First-principles data

With HSE06-D3(BJ)//r2SCAN+rVV10, we obtain for the reaction [C4H12NSi]H* + MoCl5 → [C4H12NSi]MoCl4* + HCl at a full inhibitor layer of bis(dimethylamino)dimethylsilane (bound by SiMe2(NMe2)2 + 2 H* → SiC4H13N* + C2H7N; 2.0 per nm²), less one molecule per cell, on amorphous WO3 with 4.1 OH/nm² (model of the native oxide on W) (supercell area of 1.46 nm²) (remark: not checked against measurements; one patch of a glass that a learned potential made) an E(adsorbed products) − E(separated reactants) of 0.90 eV and a reaction energy from the separated reactants to the separated products of 1.50 eV.
Calculations on a single W adatom on the Ru(0001) surface alloy with 25 at.% Si in the outermost layer with transition-state theory on RPBE with PBEsol's prefactor (remark: not checked against measurements; the added element's arrangement is assumed) yield a hopping rate per path in the easiest direction at 25 °C of 69 s⁻¹, a hopping rate per path in the easiest direction at 100 °C of 9100 s⁻¹, a hopping rate per path in the easiest direction at 250 °C of 2.4e+06 s⁻¹ and a hopping rate per path in the easiest direction at 400 °C of 5.2e+07 s⁻¹.
Calculations on CH3NH2* → CH2NH2* + H* on Si-terminated HfSi(210) (b < c < a) with rev-vdW-DF2 yield a breaking C-H bond distance at the TS of 1.71 Å, a modulus of the imaginary harmonic frequency of the transition structure on a rigid slab of 927 cm-1, a net atomic Bader charges summed over the adsorbate in the transition state of -0.43 e and a zero-point energy correction to the forward activation energy of -0.19 eV.
Calculations on the reaction 1/2 [RhCl(PF3)2]2(g) + 1/2 H2O(g) → Rh(s) + 2 PF3(g) + 1/4 O2(g) + HCl(g) with ωB97M(2) with measured sublimation enthalpies (remark: the same calculation in ωB97M-V missed its lab check) yield a reaction enthalpy at 298 K of 2.31 eV.
Calculations on gaseous Mo(iPrCp)2H (name: hydridobis(isopropylcyclopentadienyl)molybdenum) with ωB97M-V//ωB97X-D3(BJ) yield a Mo 4d component of the MO hosting the attached electron after geometry relaxation of the anion of 76 %, a C 2p component of the MO hosting the attached electron after geometry relaxation of the anion of 15 %, a Mo 5s component of the MO hosting the attached electron after geometry relaxation of the anion of 5 % and an RMS radius of the excess-electron orbital in the relaxed anion of 1.7 Å.
With r²SCAN, we obtain for Sn on Ga's site with added F near the interface of amorphous SiO2 on amorphous InGaZnO4 (model 2) (3.9 Å into the amorphous InGaZnO4 from interface 1) (remark: one site in one model; shallow levels aren't counted) a thermodynamically stable charge state for all Fermi levels in the gap of amorphous InGaZnO4 of 0.00 e.
Calculations on CF4 on a (2×2)-O overlayer at fcc hollows on Ir(111), θ_O = 1/4 ML (intact molecule, surface coverage 0.98 nm^-2) with rev-vdW-DF2 (remark: not checked against measurements) yield an adsorption energy E_ads (negative = exothermic) of -0.19 eV.
With optB88-vdW//rev-vdW-DF2, we obtain for Al(N(CH3)2)3 adsorbed on Al/Rh-terminated RhAl(110) precovered with 12.4 F per nm² (1.77 nm² cell) (remark: the same calculation in rev-vdW-DF2 missed its lab check on clean surfaces; the surface itself rearranges; the layer rearranges into a higher form than its reference, and a lower one may exist; an adsorbed state may be short-lived; the layer has a lower arrangement that the search missed; may include a further rebuilding of the surface) an E_ads (negative if bound) of -3.34 eV.